Simulation summary

Q: What does rev-vdW-DF2 give for Rh(Me-amd)(CO) adsorbed on Si-terminated MnP-type RhSi(011) (axes b < a < c) precovered with 15.2 Si per nm² (1.58 nm² cell, Me-amd: N,N'-dimethylacetamidinate) (remark: the surface itself rearranges; an adsorbed state may be short-lived)?
A: The d_C–O of the adsorbed species is 1.15 angstrom.